KNi₂BeAs (space group I4/mmm)
functional: r2SCAN+rVV10
calculated density: 4.27 g cm⁻³
energy relative to the most stable decomposition products: 67 meV per atom
energy of cohesion: 3.92 eV per atom
density of states at the Fermi energy: 0.38 per eV per atom

CuNiF₆ (space group P2₁/c)
functional: r2SCAN+U
calculated density: 4.44 g cm⁻³
energy relative to the most stable decomposition products: 34 meV per atom

NpNiSi (space group Pnma)
functional: DFT-r2SCAN
calculated density: 10.56 g cm⁻³
energy relative to the most stable decomposition products: -48 meV per atom
energy of cohesion: 5.22 eV per atom
density of states at the Fermi energy: 0.71 per eV per atom

nickel ferrite (space group P-1)
functional: r2SCAN+U
calculated density: 5.33 g cm⁻³
energy relative to the most stable decomposition products: 39 meV per atom
experimental value: NiFe2O4 (inverse spinel, Fd-3m): density 5.37 g/cm³ (298 K, X-ray density)

RbNb(BO₃)₂ (space group R-3m)
functional: DFT-r2SCAN
calculated density: 3.74 g cm⁻³
energy of cohesion: 6.35 eV per atom

Ir₃PdP (space group P4/nmm)
functional: DFT-r2SCAN
calculated density: 16.42 g cm⁻³
energy relative to the most stable decomposition products: 77 meV per atom
energy of cohesion: 6.02 eV per atom
density of states at the Fermi energy: 0.67 per eV per atom

Mg₅O₃(TeO₃)₂ (space group R32)
functional: r2SCAN+rVV10
calculated density: 4.13 g cm⁻³
energy relative to the most stable decomposition products: 97 meV per atom
energy of cohesion: 4.76 eV per atom

LiLuZnWO₆ (space group R3)
functional: DFT-r2SCAN
calculated density: 7.67 g cm⁻³
energy relative to the most stable decomposition products: 61 meV per atom
energy of cohesion: 5.83 eV per atom

Bi2ScO4Cl (space group P4/mmm)
functional: r2SCAN+rVV10
calculated density: 7.53 g cm⁻³
energy relative to the most stable decomposition products: 8 meV per atom
energy of cohesion: 4.96 eV per atom

SbCH₃Cl₂ (space group P2₁/m)
functional: r2SCAN+rVV10
calculated density: 2.87 g cm⁻³
energy of cohesion: 3.37 eV per atom

Na₄LiAu₃O₄ (space group Fmm2)
functional: DFT-r2SCAN
calculated density: 6.35 g cm⁻³
energy relative to the most stable decomposition products: 13 meV per atom
energy of cohesion: 3.41 eV per atom

SrRh₂As₂ (space group I4/mmm)
functional: DFT-PBE
calculated density: 7.29 g cm⁻³
energy of cohesion: 4.59 eV per atom
density of states at the Fermi energy: 0.70 per eV per atom

Lu6FeBi2 (space group P-62m)
functional: DFT-r2SCAN
calculated density: 10.80 g cm⁻³
energy relative to the most stable decomposition products: -19 meV per atom
energy of cohesion: 4.35 eV per atom
density of states at the Fermi energy: 0.58 per eV per atom

Au(AsF₆)F₂ (space group P-1)
functional: r2SCAN+D4
calculated density: 5.04 g cm⁻³

GdMgAg₂ (space group Fm-3m)
functional: DFT-PBE
calculated density: 7.47 g cm⁻³
energy relative to the most stable decomposition products: -10 meV per atom
energy of cohesion: 2.86 eV per atom
density of states at the Fermi energy: 0.84 per eV per atom

GdOs₂B₂ (space group Fddd)
functional: DFT-r2SCAN
calculated density: 12.64 g cm⁻³
energy relative to the most stable decomposition products: -65 meV per atom
energy of cohesion: 7.04 eV per atom
density of states at the Fermi energy: 0.29 per eV per atom